First-principles data

AgO3Se (C2/m) by DFT-LDA => minimum optical phonon frequency ω_min at the Γ point (imaginary modes negative) -41.73 cm^-1